First-principles data

HSE06@PBE gives SnSiO4 (P21) (at 5 GPa) a theoretical minimum direct band gap of 4.594 eV.
r2SCAN predicts that HfZrO4 (Cmmm) has an E_form of -3.7 eV per atom.